DFT results

Calculations on C substituting for Ge in an amorphous Ti0.50(Si,Ge)0.50 contact film on Si0.5Ge0.5 (sample 10, site 11, 6 Ti and 2 Si neighbors) with HSE06 with spin–orbit coupling yield an E_seg relative to the bulk of -0.24 eV and a ΔΦ_Bn of -0.05 eV.

With r2SCAN (our DFT code, on VASP's structure, cells: 2), we obtain for the S_Si defect at film site 2 of Si/a-Ti0.50Si0.50 interface sample 1 (coordination environment: 5 Ti, 3 Si) an E_seg relative to the bulk of -1.75 eV and a ΔΦ_Bn of 0.078 eV.

Calculations on arsenic incorporated interstitially in an amorphous Ti0.50(Si,Ge)0.50 film contacting Si0.5Ge0.5 (site 3 of sample 17, with 3 titanium, 2 germanium and 2 silicon neighbors) with r2SCAN (VASP, unrelaxed, k points: 2) yield an E_seg relative to the bulk of 0.21 eV and a ΔΦ_Bn of 0.003 eV.

Calculations on the P-for-Si substitution in layer 1 of a-Ni0.50Si0.50/Si interface sample 3 (site 4, NN: 1 Ni + 4 Si) with r2SCAN (our DFT code, on VASP's structure) yield an E_seg relative to the bulk of -0.68 eV and a ΔΦ_Bn of -0.321 eV.

With HSE06 with spin–orbit coupling, we obtain for Ga for Si in plane 3 (site 4, with 4 Si as neighbours) at a contact of amorphous Ti0.33Si0.67 on Si, sample 2 an E_seg relative to the bulk of -0.86 eV and a ΔΦ_Bn of 0.530 eV.

With r2SCAN (our DFT code, unrelaxed, cells: 4), we obtain for the arsenic impurity occupying silicon site 4 in plane 3, surrounded by 4 Si, at an amorphous Ti0.50Si0.50 contact on silicon (sample 26) an E_seg relative to the bulk of -0.25 eV and a ΔΦ_Bn of -0.303 eV.

Calculations on the P-doped a-Ti0.62(Si,Ge)0.38/Si0.5Ge0.5 contact (sample 1, dopant on Ge site 4 of the film, next to 4 Ti, 1 Ge and 2 Si) with HSE06 (VASP, unrelaxed, k points: 2) yield an E_seg relative to the bulk of -1.09 eV and a ΔΦ_Bn of -0.045 eV.

Calculations on P for Si in plane 1 (site 2, with 4 Si as neighbours) at a contact of amorphous Ti0.33Si0.67 on Si, sample 2 with HSE06 with spin–orbit coupling yield an E_seg relative to the bulk of -0.83 eV and a ΔΦ_Bn of -0.235 eV.

With HSE06 with spin–orbit coupling, we obtain for Sb substituting for Ge in an amorphous Ti0.50(Si,Ge)0.50 contact film on Si0.5Ge0.5 (sample 7, site 3, 1 Ti and 3 Si neighbors) an E_seg relative to the bulk of -1.07 eV and a ΔΦ_Bn of -0.069 eV.